Computed values

1. ordered Hf0.25Zr0.5Ti0.25SO in No. 5: DFT (r2SCAN) (remark: doubtful: the cell and its end members may not have kept one structure) energy of mixing from HfZr2TiO8 and HfZr2TiS8 in the C222 structure 204.8 meV/atom